Q: What does r2SCAN meta-GGA give for CaAl2B2O7 in R-3c?
A: The formation energy is -3.1 eV/atom.

Task: estimate the SevenNet-l3i5 (machine-learned potential) result for intermetallic Ba<sub>2</sub>Ca<sub>7</sub> in P-31m.
Answer: formation energy 0.0 eV/atom

Task: estimate the rMS-RPBEl result for the vanadium germanide VGe in P2<sub>1</sub>3 (remark: doubtful: it includes the strain energy of another functional's geometry).
Answer: formation energy -0.3 eV/atom

Task: estimate the HSE06 hybrid DFT result for Al2C in P-3m1 (remark: doubtful: it includes the strain energy of another functional's geometry).
Answer: formation energy -0.1 eV/atom

Q: What does mBEEF give for intermetallic IrRh<sub>2</sub>Pt in R-3m (remark: doubtful: it includes the strain energy of another functional's geometry)?
A: The formation energy is 0.0 eV/atom.

Task: estimate the DFT (PBEsol) result for ordered InP<sub>0.5</sub>As<sub>0.5</sub> in Cm.
Answer: formation energy -0.2 eV/atom

Q: What does DFT-LDA give for Pt2NiCuAl6 in P3m1 (remark: doubtful: it includes the strain energy of another functional's geometry)?
A: The formation energy is -0.7 eV/atom.

Q: What does r2SCAN meta-GGA give for Al3GaC3 in Pm?
A: The formation energy is -0.1 eV/atom.

Task: estimate the HSE06 hybrid DFT result for the lanthanum gallium germanide La<sub>3</sub>Ga<sub>3</sub>Ge in Imm2 (remark: doubtful: it includes the strain energy of another functional's geometry).
Answer: formation energy -0.8 eV/atom

Task: estimate the vdW-DF3-opt2 result for SnNaF<sub>2</sub>Cl in P2<sub>1</sub>/m (remark: doubtful: it includes the strain energy of another functional's geometry).
Answer: formation energy -2.2 eV/atom

Task: estimate the MACE-MPA-0+D3(BJ) (machine-learned potential) result for Mo2SSe2Te in P-6m2.
Answer: formation energy -0.6 eV/atom

Task: estimate the rVV10 result for W<sub>2</sub>TaS<sub>5</sub>Se in Cm.
Answer: formation energy -0.9 eV/atom

Q: What does AM05 give for ordered Mg<sub>0.375</sub>Cd<sub>0.125</sub>Zn<sub>0.5</sub>O in C2 (remark: doubtful: it includes the strain energy of another functional's geometry)?
A: The formation energy is -1.8 eV/atom.

Q: What does vdW-DF3-opt2 give for Ta2PtGe2 in C2/m?
A: The formation energy is -0.3 eV/atom.

Task: estimate the vdW-DF2 result for intermetallic Sc<sub>2</sub>Co<sub>2</sub>Zn in Immm (remark: doubtful: it includes the strain energy of another functional's geometry).
Answer: formation energy -0.4 eV/atom

Task: estimate the DFT (PBEsol) result for ordered In<sub>0.2</sub>Al<sub>0.8</sub>N in I-4.
Answer: formation energy -1.1 eV/atom